DFT results

crystal  space group  method  result
CuMgP2O7  P2_1/c  r2SCAN  calculated band gap Eg 1.81 eV
LaPdAu2  Cmcm  r2SCAN  Au 5d PDOS per atom integrated over occupied states 9.6; centroid of the occupied Au 5d PDOS (EF = 0) -4.51 eV
TbWB4  Pbam  r2SCAN shifted to the HSE06 gap  long-wavelength refractive index 5.40; optical dielectric constant 29.1; optical constant n at 589 nm 3.79; double refraction at long wavelengths 0.492; optical birefringence at 589 nm 0.504; direct optical absorption onset E_onset at 1 μm⁻¹ 0.55 eV
Pd5Pt4Ga4  I4/m  r2SCAN  N(EF) 0.36 per eV per atom
Sr3CrV2O9  P-3m1  r2SCAN+U  magnetic moment at the Cr site 2.28 Bohr magnetons; magnetic moment at the V site -0.40 Bohr magnetons
Mg2Ni4Ga3  Cmce  r2SCAN  lightness (L*) 80; CIELAB a* 1; b* coordinate in CIELAB colour space 7; colour coordinate C* (CIELAB) 7
VCrSi4  P2  r2SCAN  Fermi-level DOS projected onto V 3d orbitals (per eV per V atom) 0.65; Fermi-level DOS projected onto Cr 3d orbitals (per eV per Cr atom) 0.71; Fermi-level DOS projected onto Si 3p orbitals (per eV per Si atom) 0.048
BaCuTiS3  Cmcm  r2SCAN  S 3p PDOS per atom integrated over occupied states 5.1; S 3p-band center vs. VBM (occupied states) -3.79 eV